transition-state theory on r2SCAN+rVV10 run on OH/NH-terminated β-Si3N4(0001) (6.0 OH/nm², 6.0 NH/nm²), etch step (*N)2(*NH)SiF + HF(g) + NH3(g) → (*N)(*NH)SiF2 + *NH + NH3(g) (HF breaking the Si-N back bond (to *N), with NH3 as the proton's relay), 1.50 nm² cell (remark: this method missed its lab check on barriers; a proton is already shared or passed in the adsorbed state; the products lie above the transition state; the surface is metastable, as it has a lower form) finished: log₁₀ of the surface reaction rate constant k (s⁻¹) from the adsorbed state at 25 °C = -5.9
transition-state theory on HSE06-D3(BJ)//r2SCAN+rVV10 with a ωB97M-V cluster correction run on α-cristobalite SiO2(101) with 4.9 single silanols per nm², reaction O-WF5* + AlEt3 → O-WEtF4* + AlEt2F (ligand swap with a co-reactant; following O-H* + WF6 → O-WF5* + HF; the grafted W is bonded to one O of the surface), 1.63 nm² cell (remark: not checked against measurements; the products lie above the transition state) finished: log10 k (s⁻¹) for barrier crossing from the adsorbed state, 100 °C = 3.1, log10 k (s⁻¹) for barrier crossing from the adsorbed state, 200 °C = 4.9, log10 k (s⁻¹) for barrier crossing from the adsorbed state, 300 °C = 6.1, log10 k (s⁻¹) for barrier crossing from the adsorbed state, 400 °C = 7.0
transition-state theory on HSE06-D3(BJ)//r2SCAN+rVV10 with a ωB97M-V cluster correction run on (100) germanium with a 2×1 dimer reconstruction and every dimer atom singly H-terminated, etch step (*Ge)GeI3 → *GeI + GeI2(g) (GeI2 leaving; once the site has reacted with 2 HI), 1.28 nm² cell (remark: r2SCAN+rVV10 missed its lab check on barriers; the products lie above the transition state) finished: base-10 logarithm of the rate constant k (s⁻¹) for crossing the activation barrier at 25 °C = 2.8, base-10 logarithm of the rate constant k (s⁻¹) for crossing the activation barrier at 250 °C = 7.2, base-10 logarithm of the rate constant k (s⁻¹) for crossing the activation barrier at 600 °C = 9.5